DFT results

compound, space group, case, functional, result
Zr₃Ir₂PdAl₃, P6̄2m, "(101̄0) facet, 6.2 Å film", optB88-vdW, density of states within about 0.2 eV of the Fermi energy 0.930 states/eV per atom
Y6GaAs2, P-62m, "(10-10) surface, 13.6 Å film", r2SCAN+SOC, density of states within about 0.2 eV of the Fermi energy 1.042 states/eV per atom
Rh₂AgSn₂, -, "(100) surface slab, about 11 Å thick (on the ordered crystal's own axes), with Co for the outermost Rh", r²SCAN, density of states within about 0.2 eV of the Fermi energy 0.331 states/eV per atom; spin polarization near the Fermi level 6.10 %; highest spin magnetic moment among all atomic sites 1.831 μ_B
VRu₃, P6₃/mmc, "(101̄0) facet, 14.0 Å film", r2SCAN+SOC, density of states within about 0.2 eV of the Fermi energy 1.220 states/eV per atom
CrIr, P4/mmm, -, vdW-DF3-opt1, density of states within about 0.2 eV of the Fermi energy 0.942 states/eV per atom; mean Fermi speed 4.242 10⁵ m/s
Ti₈In, I4/mmm, "(001) facet, 5.9 Å film", HISS, density of states within about 0.2 eV of the Fermi energy 0.512 states/eV per atom
Ti3GeC, Cmcm, "(110) surface, 9.1 Å film", HSEsol, density of states within about 0.2 eV of the Fermi energy 0.532 states/eV per atom
BaPt2Zn2, I4/mmm, "(100) surface, 8.6 Å film", HSE12s, density of states within about 0.2 eV of the Fermi energy 0.359 states/eV per atom
Ca3PtAl3Sn2, -, "(10-10) film, about 12 Å thick (on the ordered crystal's own axes), with Mg for the outermost Ca", HSE06, density of states within about 0.2 eV of the Fermi energy 0.296 states/eV per atom
TiRu6Al5, Cmmm, "(010) surface, 19.0 Å film", GGA-PBEsol, density of states within about 0.2 eV of the Fermi energy 0.810 states/eV per atom
Sc₃PtGa₂Al₃, P6̄2m, -, HSE12, density of states within about 0.2 eV of the Fermi energy 0.173 states/eV per atom
CaVGe₃, P6₃/mmc, -, GGA-PBEsol, density of states within about 0.2 eV of the Fermi energy 0.396 states/eV per atom; GH 53.17 GPa; Hill-averaged Young's modulus 134.2 GPa; elastic tensor component C11 167.6 GPa; elastic tensor component C12 79.64 GPa; elastic tensor component C13 49.87 GPa
RuPtNiAl₃, P4mm, -, GGA-PBEsol, density of states within about 0.2 eV of the Fermi energy 0.293 states/eV per atom; GH 92.37 GPa; Hill-averaged Young's modulus 239.7 GPa; elastic tensor component C11 273.4 GPa; elastic tensor component C12 175.7 GPa; elastic tensor component C13 132.7 GPa
Ba₈AuIn₂, C2/m, "(001) facet, 15.1 Å film", r²SCAN, density of states within about 0.2 eV of the Fermi energy 1.047 states/eV per atom
Y5Fe2, C2/c, "(100) surface, 7.7 Å film", GGA-PBEsol, density of states within about 0.2 eV of the Fermi energy 1.134 states/eV per atom
Pt₂NiZn, I4/mmm, "(100) facet, 5.8 Å film", GGA-PBEsol, density of states within about 0.2 eV of the Fermi energy 1.045 states/eV per atom; spin polarization near the Fermi level -31.75 %; highest spin magnetic moment among all atomic sites 0.571 μ_B